DFT results

| compound | system | functional | remark | electron affinity (from the bulk band edge, mean of both faces) [eV] |
|---|---|---|---|---|
| Pca2_1 ZrO<sub>2</sub> (100) slab in vacuum (6 cation layers) | polar along c, each face carrying 2 × 2 F in place of 2 O per 26 Å² | one-shot HSE06 on r2SCAN+rVV10 orbitals and geometries | not checked against measurements; the k-mesh can miss a band edge | 4.51 |
| m-HfO<sub>2</sub> (010) slab in vacuum (P21/c, 6 cation layers) | surface peroxide formed by adding 1 O to each face of the 26 Å² cell | one-shot HSE06 on r2SCAN+rVV10 orbitals and geometries | not checked against measurements; the k-mesh can miss a band edge | 3.14 |